MgAl2GeO6 [R3]; SCAN+rVV10 (remark: doubtful: it includes the strain energy of another functional's geometry); formation energy: -2.94 eV atom⁻¹
LaPbO2Br [I4mm]; SevenNet-l3i5+D3(BJ) (machine-learned potential); formation energy: -2.37 eV atom⁻¹